Computed values

Within r2SCAN meta-GGA, the HfZr₂C₃(10-12) surface in No. 164 is found to have a WF of 4.08 eV. Within HSE06 hybrid DFT, KTa3O8 in Cmcm is found to have a calculated Eg of 4.72 eV. Ir₅Pt₆Cu₄ in No. 164 was studied in r2SCAN meta-GGA, where its net magnetization equals 0.00 μ_B/atom. Zn₃Si₇P₆ in No. 217 was studied in r2SCAN meta-GGA, where its net magnetization equals 0.10 μ_B/atom. Within r²SCAN+rVV10, Ba₂TeS in No. 166 is found to have a shear modulus of elasticity of 22 GPa and an E of 55 GPa. the HfZrAs(112) surface in No. 139 (slab: large) was studied in r2SCAN meta-GGA, where its adsorption energy E_ads of H at the r2SCAN level equals -1.22 eV. Within a learned potential, on a structure that the potential relaxed and DFT didn't, LiMgZr₂Pd₂ in No. 99 is found to have an equilibrium volume V0 from ML force field relaxation only (no DFT relaxation) of 17.56 Å^3/atom, an E_f (MLIP energy and geometry, not DFT-relaxed) of -0.511 eV/atom and a ΔE_MLIP vs. competing phases (MLIP-relaxed, not DFT-relaxed) of -1 meV/atom. Within r²SCAN+rVV10, Bi₆Zn₂Te₄Se₂S₅ in No. 156 is found to have a density ρ of 6.87 g/cm3, a formation energy ΔEcp relative to the most competing phases of 84 meV/atom and a cohesive energy of the solid of 3.02 eV/atom.